Computed values

- CrNbSe2S2, atomically thin sheet: PBEsol (remark: doubtful: the cell and its end members may not have kept one structure) mixing energy relative to isostructural CrNbSe4 and CrNbS4 sheets -0.224 meV per atom
- CrNbSe3S, sheet: PBEsol (remark: doubtful: the cell and its end members may not have kept one structure) mixing energy relative to isostructural CrNbSe4 and CrNbS4 sheets -3.954 meV per atom